* Sr<sub>2</sub>RhPt<sub>3</sub>In<sub>4</sub> (P-4m2): r²SCAN reflectance (450 nm) 53 %, reflectance (550 nm) 62 %, reflectance (633 nm) 64 %, reflectance (650 nm) 64 %